Ru(dmbd)(CO)3 adsorbed on Ru(10-11), dmbd: 2,3-dimethylbutadiene
functional: rev-vdW-DF2
remark: some starts fell apart, so it may be short-lived
nearest-neighbor distance from adsorbate Ru to surface Ru: 2.69 angstrom
shortest interfacial C–Ru bond, adsorbate C to surface Ru: 1.98 angstrom
shortest interfacial H–Ru bond, adsorbate H to surface Ru: 1.98 angstrom
shortest interfacial O–Ru bond, adsorbate O to surface Ru: 2.23 angstrom
C–H bond length in the adsorbate: 1.15 angstrom
maximum C–C bond distance in the adsorbate: 1.51 angstrom